r²SCAN gives KAu [Pm3̄m] a K 3p electron count per atom (filled states) of 6.0, an occupied K 3p band centre relative to E_F of -14.70 eV, an Au 5d electron count per atom (filled states) of 9.9 and an occupied Au 5d band centre relative to E_F of -3.29 eV. r²SCAN predicts that Sr₃MnN₃ [Cmcm] has an elastic modulus c11 of 137 GPa, an elastic modulus c12 of 45.6 GPa, an elastic modulus c13 of 38.9 GPa, an elastic modulus c22 of 151 GPa, an elastic modulus c23 of 38.6 GPa and an elastic modulus c33 of 164 GPa. r²SCAN predicts that ordered Mg₇Ga₀.₅Al₀.₅ [Amm2] has a spectral extent of optical hyperbolicity of 0.00 eV and an average imaginary part of the interband relative permittivity (800–2500 nm) of 87. r²SCAN gives ScHf₂Co₃ [P4/mmm] an interband imaginary permittivity ε″ at 3 eV of 18 and an interband imaginary permittivity ε″ at 5 eV of 12. r²SCAN+rVV10 predicts that C₃H₁₀CdNO₇P [Cc] has a conduction-band effective mass of 1.30 mₑ. r²SCAN+rVV10 gives C₁₂H₃₀O₂₄Sm₂ [P1̄] an O 2p electron count per atom (filled states) of 4.8 and an occupied O 2p band centre relative to the VBM of -3.08 eV. HSE gives Ba3Sb2O6 [P-1] a theoretical minimum vertical gap between the valence and conduction bands of 3.81 eV, a theoretical E_g (with SOC) of 3.78 eV and a theoretical minimum vertical band gap in the presence of SOC of 3.81 eV. r²SCAN+U+rVV10 gives CoSn2F6·6H2O [P-1] an energy above the convex hull of 0.0 meV atom⁻¹, a density ρ of 3.02 g/cm3 and a DFT+SOC formation energy of -1.530 eV atom⁻¹. r²SCAN predicts that Ti₂RhN [R3̄m] has an interband imaginary permittivity ε″ at 3 eV of 16 and an interband imaginary permittivity ε″ at 5 eV of 9.6. r²SCAN+rVV10 predicts that Ba₃Sn₂Bi₃ [C2/m] has a 450 nm reflectance of 48 %, a 550 nm reflectance of 47 %, a 633 nm reflectance of 45 % and a 650 nm reflectance of 45 %. r²SCAN+rVV10 predicts that Rb2(O2)Br [C2/m] has an energy above the convex hull of 25 meV atom⁻¹, an E_coh of 3.13 eV atom⁻¹ and a density ρ of 3.37 g/cm3. r²SCAN predicts that Ir6Be5Si [Immm] has a N(E_F) with SOC of 0.45 per eV per atom and a cohesive energy with SOC of 5.82 eV atom⁻¹.